formula & case & functional & remark & result \\
\hline
Rh(C2H5)(PF3)2* + H* -> Rh(PF3)2* + C2H6* on Rh (111) & - & RPBE//rev-vdW-DF2 & - & activation energy relative to the separately adsorbed reactants 0.66 eV \\
reaction Mo((CH3)3CN)* + O* → Mo(CH3C(CH2)(CH3)N)* + OH* on Mo(321) & - & rev-vdW-DF2 & this method missed its lab check & activation energy relative to the separately adsorbed reactants 1.68 eV \\
reaction TiI4* + Si* → TiI3* + SiI* on Si-terminated C49-TiSi2(021) (axes a < c < b) & - & rev-vdW-DF2 & this method missed its lab check; the surface itself rearranges & activation energy relative to the separately adsorbed reactants 0.41 eV \\
surface reaction Al(CH3)3F(ads) + RuF4(ads) → Al(CH3)2F(ads) + Ru(CH3)F4(ads) on Ru(0001) & - & RPBE//rev-vdW-DF2 & a bond is so stretched that an adsorbate may be little more than its pieces; a pose with a barely broken bond is lower; the path may not begin at the reactant's pose; only an estimate, as no saddle converged; a reactant or product has no intact minimum; further bonds break past the saddle & activation energy relative to the separately adsorbed reactants 1.41 eV \\
ligand transfer from Al(CH3CH(CH2)CH3)3Cl* to TaCl4* giving Al(CH3CH(CH2)CH3)2Cl* and Ta(CH3CH(CH2)CH3)Cl4* on Al-terminated Al3Ta(110) & - & rev-vdW-DF2 & this method missed its lab check; the program warned about an electronic state; the surface itself rearranges & activation energy relative to the separately adsorbed reactants 2.09 eV \\
the reaction RuCl2(CO)3* + SiI3* → RuCl(CO)3* + SiClI3* on Ru/Si-terminated CsCl-type RuSi(110) & - & RPBE//rev-vdW-DF2 & further bonds break past the saddle & activation energy relative to the separately adsorbed reactants 0.78 eV \\
SiH4_ads + Cl_ads → SiH3_ads + HCl_ads over MnP-type RhSi(011) with Si termination (cell axes b < a < c) & - & optB88-vdW//rev-vdW-DF2 & the same calculation in rev-vdW-DF2 missed its lab check & activation energy relative to the separately adsorbed reactants 1.53 eV \\
reaction Ti(CH3CH(CH3)O)4(NH2)* + H* → Ti(CH3CH(CH3)O)3(NH2)* + CH3CH(CH3)OH* on N/Ti-terminated TiN(100) & - & r²SCAN+rVV10//rev-vdW-DF2 & the same calculation in rev-vdW-DF2 missed its lab check; the saddle is only one stage's, and another may be higher; the barrier may be too low, as DFT didn't follow the whole path; DFT didn't follow the whole path & activation energy relative to the separately adsorbed reactants 1.76 eV \\
the reaction SiN(CH3)2* + H* → HN(CH3)2* + Si* on Ni/Si-terminated NiSi(111) & - & RPBE//rev-vdW-DF2 & the saddle is only one stage's, and another may be higher; a much lower path may exist; DFT didn't follow the whole path & activation energy relative to the separately adsorbed reactants 1.80 eV \\
conversion of SiH4* and Br* to SiH3* and HBr* on the Si-terminated (210) facet of TiSi (unit cell with b < c < a) & - & rev-vdW-DF2 & this method missed its lab check; only an estimate, as no saddle converged & activation energy relative to the separately adsorbed reactants 1.45 eV \\
the reaction HF* + O* → OH* + F* on Ir(111) & - & rev-vdW-DF2 & this method missed its lab check; the top lies below the separated reactants or products & activation energy relative to the separately adsorbed reactants 0.11 eV \\
CH3C(N)NC(CH2)CH2O* + O* -> CH3C(N)NC(CH2)CHO* + OH* on Cu (111) & - & optB88-vdW//rev-vdW-DF2 & the same calculation in rev-vdW-DF2 missed its lab check & activation energy relative to the separately adsorbed reactants 1.18 eV \\
the reaction Mo(OH)* + H* → Mo* + H2O* on Si-terminated Mo3Si(110) & - & RPBE//rev-vdW-DF2 & the saddle is only one stage's, and another may be higher; DFT didn't follow the whole path & activation energy relative to the separately adsorbed reactants 1.63 eV \\
the reaction MoO(NH2)Cl* + H* → MoO(NH2)* + HCl* on Mo/N-terminated β-Mo2N(001) & - & optB88-vdW//rev-vdW-DF2 & the same calculation in rev-vdW-DF2 missed its lab check; only an estimate, as no saddle converged & activation energy relative to the separately adsorbed reactants 3.33 eV \\
the reaction Nb(CH3)* + H* → Nb* + CH4* on Si-terminated NbSi2(10-12) & - & rev-vdW-DF2 & this method missed its lab check; the surface itself rearranges; the saddle is only one stage's, and another may be higher; DFT didn't follow the whole path & activation energy relative to the separately adsorbed reactants 0.83 eV \\
reaction SiCl* + H* → HCl* + Si* on Si-terminated tetragonal MoSi2(112) precovered with 14.5 O per nm² & supercell area of 1.24 nm² & RPBE//rev-vdW-DF2 & the surface itself rearranges; the layer rearranges into a higher form than its reference, and a lower one may exist; the layer has a lower arrangement that the search missed; the barrier may be too high, as the path starts above the reactants' lowest state; may include a further rebuilding of the surface & activation energy relative to the separately adsorbed reactants 3.58 eV; transition-state energy relative to the separately adsorbed products 1.23 eV \\
NH3* + O* -> NH2* + OH* on Ni (111) & - & optB88-vdW//rev-vdW-DF2 & the same calculation in rev-vdW-DF2 missed its lab check; a lower minimum lies just before the saddle & activation energy relative to the separately adsorbed reactants 1.00 eV \\
WOF4* + Al* -> WOF3* + AlF* on W (110) & - & RPBE//rev-vdW-DF2 & the path may rise further; only an estimate, as no saddle converged & activation energy relative to the separately adsorbed reactants 0.25 eV \\
reaction Ta(Cp)* + H* → Ta* + CpH* on Si-terminated TaSi2(10-12) & - & rev-vdW-DF2 & this method missed its lab check; the saddle is only one stage's, and another may be higher; DFT didn't follow the whole path & activation energy relative to the separately adsorbed reactants 3.99 eV \\
NH3* + Cl* → NH2* + HCl* step on the (111) surface of Al3Sc with mixed Al/Sc termination & - & optB88-vdW//rev-vdW-DF2 & the same calculation in rev-vdW-DF2 missed its lab check & activation energy relative to the separately adsorbed reactants 1.52 eV \\
NH3* + O* → NH2* + OH* step on the (110) surface of CoSi2 with mixed Co/Si termination & - & r²SCAN+rVV10//rev-vdW-DF2 & the same calculation in rev-vdW-DF2 missed its lab check; the saddle has no imaginary mode on a rigid slab & activation energy relative to the separately adsorbed reactants 0.73 eV \\
the reaction AlH(CH3)2F* + RuF4* → Ru(CH3)F4* + AlH(CH3)F* on Al-terminated RuAl(100) & - & rev-vdW-DF2 & this method missed its lab check; the barrier may be too low, as DFT didn't follow the whole path & activation energy relative to the separately adsorbed reactants 1.46 eV \\
the reaction Ti(CH3)Cl2* + AlH3Cl* → TiH(CH3)Cl2* + AlH2Cl* on Al-terminated Al3Ti(110) & - & r²SCAN+rVV10//rev-vdW-DF2 & the same calculation in rev-vdW-DF2 missed its lab check; may include the slab's own magnetism & activation energy relative to the separately adsorbed reactants 0.46 eV \\
reaction Co(tmeda)Cl2* + H* → Co(tmeda)Cl* + HCl* on Co/Si-terminated CoSi(100) & tmeda: tetramethylethylenediamine & RPBE//rev-vdW-DF2 & the barrier may be far too high, as the path may not begin at the reactant's lowest pose; probably too high; only an estimate, as no saddle converged & activation energy relative to the separately adsorbed reactants 1.33 eV \\